We ran PET-MAD-S 1.6 (machine-learned potential) on delta-tungsten mononitride (+2% biaxial strain parallel to (0001)) and found that its energy relative to the unstrained cell is 12.47 meV/atom and its mean in-plane stress, positive in tension is 9.480 GPa.

When ordered InP₀.₇₅As₀.₂₅ (space group R3m) (shear strain of +3.38% between the [1-100] and [0001] directions) is calculated with GFN1-xTB (tight binding), the energy relative to the unstrained cell is 1.846 meV/atom and the shear stress is 0.661 GPa.

When ordered ZnS₀.₆₂₅Se₀.₃₇₅ (space group P3m1) (-2% [1-100] uniaxial strain) is calculated with Stillinger-Weber (force field), the energy relative to the unstrained cell is 2.179 meV/atom and the uniaxial stress, positive in tension is -1.627 GPa.

We ran rigid-ion Morse (force field) on BST 50/50 (space group Amm2) (-1.5% [001] uniaxial strain) (remark: doubtful) and found that its energy relative to the unstrained cell is 1.323 meV/atom and its uniaxial stress, positive in tension is -2.299 GPa.

We ran r2SCAN on KBiRu2O6 (space group Imm2) (-4.5% uniaxial strain along [001], other dimensions held) (remark: doubtful) and found that its energy relative to the unstrained cell is 23.43 meV/atom.

We ran PBE on Si2GeO6 (space group C222) (+0.8% uniaxial strain along [100]) and found that its energy relative to the unstrained cell is 0.308 meV/atom and its uniaxial stress, positive in tension is 0.962 GPa.

We ran PBE on Ge1 N4 Si2 (space group P2₁/m) (ε = +2% along [100], all other strain components zero) (remark: doubtful: it includes the strain energy of another functional's geometry) and found that its energy relative to the unstrained cell is -8.718 meV/atom.

When Co7 Fe8 Ni1 (space group P4/mmm) (-1% biaxial strain parallel to (001)) is calculated with PBE (remark: doubtful), the energy relative to the unstrained cell is 1.617 meV/atom.

We ran PET-OMat-S (machine-learned potential) on Au2 Mn1 (space group I4/mmm) (+0.8% biaxial strain parallel to (001)) and found that its energy relative to the unstrained cell is 0.730 meV/atom and its mean in-plane stress, positive in tension is 0.875 GPa.

We ran GFN1-xTB (tight binding) on Ge8 Si3 Sn3 (space group Cm) (+1.5% [001] uniaxial strain) and found that its energy relative to the unstrained cell is 1.262 meV/atom and its uniaxial stress, positive in tension is 0.913 GPa.

We ran LDA on hexagonal GeSb4Te7 (space group P-3m1) (-2.4% biaxial strain in the (0001) plane) and found that its energy relative to the unstrained cell is 9.395 meV/atom and its mean in-plane stress, positive in tension is -2.112 GPa.

When Zr3TiN2 (space group Pm) (+2.4% biaxial strain in the (010) plane, other dimensions held) is calculated with PET-MAD-S 1.6 (machine-learned potential), the energy relative to the unstrained cell is 19.18 meV/atom and the mean in-plane stress, positive in tension is 7.984 GPa.